DFT results

When a substitutional Br impurity at the Se site (Br_Se) (8-fold site) in Pd₃Se₂ in Cmcm (on 1 of 12 sublattice sites) is calculated with TM, the DOS within ~0.4 eV of E_F is 0.600 states/eV per atom.
We ran LDA (VWN) on a substitutional Pt impurity at the Fe site (Pt_Fe) (site 4 of 4) in Fe₇Co₅Ni₂ in P4/mmm (Pt doping level: 14.3%) and found that its DOS within ~0.4 eV of E_F is 1.012 states/eV per atom, its spin polarization near E_F is -60.81 %, its net magnetic moment of the simulation cell (spin only) is 26.54 μ_B and its maximum local spin moment is 2.741 μ_B.
We ran DFT-r2SCAN on PdSn₅ in Fmmm and found that its DOS within ~0.4 eV of E_F is 0.432 states/eV per atom.
We ran HSE12s on a substitutional As impurity at the P site (As_P) in Cu₅AlP in P4/mmm (on 1 of 4 sublattice sites) and found that its DOS within ~0.4 eV of E_F is 0.230 states/eV per atom.
We ran DFT-r2SCAN on a neutral Pd vacancy (site 1 of 5) in Pd12NiSn3 in P4/mmm (32-atom cell) and found that its DOS within ~0.4 eV of E_F is 0.607 states/eV per atom, its spin polarization near E_F is -19.40 %, its net magnetic moment of the simulation cell (spin only) is 3.64 μ_B and its maximum local spin moment is 1.105 μ_B.
We ran r2SCAN-L on a substitutional Zr impurity at the Ti site (Zr_Ti) (next to 9 Pd and 5 Ti) in Ti₃Pd₅ in P4/mmm (on 1 of 12 sublattice sites) and found that its DOS within ~0.4 eV of E_F is 0.748 states/eV per atom.
When a neutral Ag antisite on the Pt site (Ag_Pt) in MgPtPdAg in Pmmm (32 atoms/cell) is calculated with DFT-r2SCAN, the DOS within ~0.4 eV of E_F is 0.328 states/eV per atom.
We ran HISS on a substitutional Sb impurity at the Ta site (Sb_Ta) in A15 Ta₃Sn (on 1 of 24 sublattice sites) and found that its DOS within ~0.4 eV of E_F is 0.493 states/eV per atom.
When a substitutional Sn impurity at the Ta site (Sn_Ta) (next to 12 Co and 4 Ta) in TiTa₃Co₈ in P4̄m2 (on 1 of 6 sublattice sites) is calculated with DFT-PBEsol, the DOS within ~0.4 eV of E_F is 1.375 states/eV per atom, the spin polarization near E_F is -17.13 %, the net magnetic moment of the simulation cell (spin only) is 6.28 μ_B and the maximum local spin moment is 0.443 μ_B.
When a substitutional W impurity at the Mo site (W_Mo) (14-fold site) in Mo₅Cr₄ in I4/mmm (W doping level: 6.67%) is calculated with r2SCAN-L, the DOS within ~0.4 eV of E_F is 0.772 states/eV per atom.
We ran v2-sregTM on NbMoW₅ in Cm and found that its DOS within ~0.4 eV of E_F is 0.425 states/eV per atom.
When a neutral As vacancy (5-fold site) in NpAs2 in P4/nmm (24-atom cell) is calculated with PBEsol+SOC, the DOS within ~0.4 eV of E_F is 1.641 states/eV per atom, the net magnetic moment of the simulation cell (spin only) is 21.71 μ_B, the maximum local spin moment is 2.845 μ_B and the maximum absolute m_orb over all atomic sites is 3.215 μ_B.
We ran DFT-PBEsol on Fe₂Co₂PtNi₇ in P4/mmm and found that its DOS within ~0.4 eV of E_F is 1.128 states/eV per atom, its spin polarization near E_F is -41.98 % and its maximum local spin moment is 2.752 μ_B.
We ran DFT (LDA) on a neutral Ge monovacancy (V_Ge) (site 2 of 5) in Si₈Ge₅Sn₃ in P1 (32 atoms/cell) and found that its DOS within ~0.4 eV of E_F is 0.191 states/eV per atom.
We ran DFT-PBEsol on Hf substituting for Pb in PbO2 in Pnma (1 in 8) (remark: doubtful: the average over energy may be far from the value at the Fermi level itself, and can even change the other way) and found that its DOS within ~0.4 eV of E_F is 0.437 states/eV per atom.
We ran DFT-PBEsol on a substitutional Nb impurity at the Ti site (Nb_Ti) in Ti₂OF₅ in Imm2 (on 1 of 8 sublattice sites) and found that its DOS within ~0.4 eV of E_F is 0.477 states/eV per atom, its spin polarization near E_F is 57.07 %, its net magnetic moment of the simulation cell (spin only) is 4.831 μ_B and its maximum local spin moment is 0.555 μ_B.
We ran DFT (LDA) on rock-salt AmP and found that its DOS within ~0.4 eV of E_F is 2.027 states/eV per atom, its spin polarization near E_F is 95.39 % and its maximum local spin moment is 5.671 μ_B.
When a substitutional In impurity at the vanadium site (In_V) (site 1 of 3) in HfV₃O₈ in Pmmm (on 1 of 9 sublattice sites) is calculated with optPBE-vdW, the DOS within ~0.4 eV of E_F is 0.486 states/eV per atom, the spin polarization near E_F is 93.72 %, the net magnetic moment of the simulation cell (spin only) is 7 μ_B and the maximum local spin moment is 1.113 μ_B.
When Pt5AgZn6 in Cmmm is calculated with BEEF-vdW, the DOS within ~0.4 eV of E_F is 0.227 states/eV per atom.
We ran DFT-r2SCAN on a neutral In monovacancy (V_In) (site 2 of 2) in La₁₂In₃Al in P4/mmm (32 atoms/cell) and found that its DOS within ~0.4 eV of E_F is 1.282 states/eV per atom.
When Ag5Al7 in P2/m is calculated with r2SCAN+rVV10, the DOS within ~0.4 eV of E_F is 0.319 states/eV per atom.
When Co substituting for Fe in MnFeGe in Pmmn (1 in 8) is calculated with BEEF-vdW, the DOS within ~0.4 eV of E_F is 0.632 states/eV per atom, the spin polarization near E_F is -45.15 %, the net magnetic moment of the simulation cell (spin only) is 39.61 μ_B and the maximum local spin moment is 2.980 μ_B.
When a substitutional Y impurity at the Ag site (Y_Ag) in alpha′-Ag₃In in Pm3̄m (on 1 of 24 sublattice sites) is calculated with DFT-HSE06, the DOS within ~0.4 eV of E_F is 0.288 states/eV per atom.
When CrCo₃Rh₅ in Imm2 is calculated with DFT-r2SCAN (remark: doubtful: the run may have ended in a false, metastable or unconverged electronic or spin state), the DOS within ~0.4 eV of E_F is 1.271 states/eV per atom.
We ran MS-B86bl on Ca₃Sc₂HfAs₆ in C2/m and found that its DOS within ~0.4 eV of E_F is 0.401 states/eV per atom.
When a substitutional Ba impurity at the K site (Ba_K) in KFeF₃ in Pm3̄m (on 1 of 8 sublattice sites) is calculated with DFT-r2SCAN (remark: doubtful: the cells may be in different spin or electronic states, so their differences needn't come from the stated change), the DOS within ~0.4 eV of E_F is 0.386 states/eV per atom.
When a neutral Ti antisite on the Hf site (Ti_Hf) in HfWTi₃C₅ in R3m (40 atoms/cell) is calculated with DFT-PBEsol, the DOS within ~0.4 eV of E_F is 0.258 states/eV per atom.
When Y₃Cu₄Si₃Ge in Imm2 is calculated with DFT-r2SCAN, the DOS within ~0.4 eV of E_F is 0.217 states/eV per atom and the alloy formation enthalpy from the Immm parent compounds Y₃Cu₄Si₄ and Y₃Cu₄Ge₄ is -3.028 meV per atom.
We ran DFT-PBEsol on Nb6CP2 in C2/m and found that its DOS within ~0.4 eV of E_F is 0.462 states/eV per atom.
When Sr₄Ir₂CdIn₃ in Cm is calculated with DFT-PBEsol, the DOS within ~0.4 eV of E_F is 0.633 states/eV per atom and the alloy formation enthalpy from the C2/m parent compounds Sr₂IrCd₂ and Sr₂IrIn₂ is 13.32 meV per atom.
When a substitutional Mg impurity at the Ti site (Mg_Ti) in TiCoSi in P6̄2m (Mg doping level: 16.7%) is calculated with AM05, the DOS within ~0.4 eV of E_F is 0.663 states/eV per atom.
When a neutral Ru vacancy (site 2 of 3) in Y2Ru3CoSi4 in P-4m2 (30-atom cell) is calculated with DFT-PBEsol, the DOS within ~0.4 eV of E_F is 0.501 states/eV per atom.